{"formula": "Mg3CdSe4", "sg": "P-43m", "xc": "vdW-DF3-opt1", "remark": "doubtful: it includes the strain energy of another functional's geometry", "formation energy referenced to the F-43m phases of CdSe and MgSe [meV per atom]": 0.355}